{"formula": "Te4O4SeS3", "sg": "Cm, no. 8", "xc": "HSE06+D3", "theoretical density [g/cc]": 5.151, "average nearest-neighbour interatomic distance [Å]": 2.099, "cell length a [Å]": 8.928, "cell length b [Å]": 7.144, "c-axis lattice parameter [Å]": 8.372, "cell angle beta (conventional cell) [°]": 115.2}
{"formula": "scheelite NbLuO4(001) surface", "case": "8.1 Å film", "xc": "PBEsol+DMFT", "largest persistent d-electron local moment in the paramagnet [Bohr magnetons]": 0.000, "maximum instantaneous local moment of a d shell [Bohr magnetons]": 1.395}
{"formula": "CuNiS4", "sg": "C2/c, no. 15", "case": "free-standing 2D crystal, 2 layers", "xc": "rVV10", "remark": "doubtful: the average over energy may be far from the value at the Fermi level itself, and can even change the other way", "density of states within about 0.2 eV of the Fermi energy [states/eV per atom]": 0.632}
{"formula": "Bi2AuY", "sg": "C2/m, no. 12", "case": "neutral V_Bi (12-fold site), 32-atom cell", "xc": "DFT (PBEsol)", "density of states within about 0.4 eV of the Fermi energy [states/eV per atom]": 0.430}
{"formula": "Ta2MgN4", "sg": "Cmcm, no. 63", "case": "neutral V_N (next to 4 Ta), 42-atom cell", "xc": "r2SCAN meta-GGA", "remark": "doubtful", "cell spin magnetic moment [Bohr magnetons]": 0.333, "highest spin magnetic moment among all atomic sites [Bohr magnetons]": 0.018}
{"formula": "TiGeTe6", "sg": "C2/m, no. 12", "case": "free-standing 2D crystal, 1 layer", "xc": "HSEsol+SOC", "IP [eV]": 5.00}
{"formula": "SnPb7S4Se4", "sg": "P2/m, no. 10", "case": "neutral Se_S (site 2 of 3), 32-atom cell, from the pure elements", "xc": "PET-MAD-S 1.6 (machine-learned potential)", "ΔE_f [eV]": -0.03}
{"formula": "Ni3PtSi4", "sg": "P2_1/m, no. 11", "case": "Sn_Si (next to 6 Ni and 2 Si), 1 in 16", "xc": "mBEEF", "remark": "doubtful: it includes the strain energy of another functional's geometry", "substitution energy [eV]": 0.83}
{"formula": "Ni4PdFe", "sg": "C2/m, no. 12", "xc": "DFT (PBEsol)", "minimum optical phonon frequency ω_min at the Γ point (imaginary modes negative) [1/cm]": 158.0}
{"formula": "InK3Br4", "sg": "I4/mmm, no. 139", "xc": "MACE-MPA-0 (machine-learned potential)", "Voigt–Reuss–Hill shear modulus [GPa]": 6.73, "Young's modulus (Voigt–Reuss–Hill average) [GPa]": 17.63, "elastic modulus C11 [GPa]": 32.21, "elastic modulus C12 [GPa]": 7.46, "elastic modulus C13 [GPa]": 6.99, "elastic modulus C33 [GPa]": 31.23}
{"formula": "AlInTe3", "sg": "R3m, no. 160", "case": "free-standing 2D crystal, 1 layer", "xc": "r2SCAN+D3(BJ)", "cleaving energy [J/m²]": 0.33}
{"formula": "Ag4Au7Pd", "sg": "P-1, no. 2", "case": "neutral V_Ag (next to 3 Ag and 9 Au), 24-atom cell, from the pure elements", "xc": "HSE06 hybrid DFT", "remark": "doubtful: it includes the strain energy of another functional's geometry", "ΔE_f [eV]": 0.79}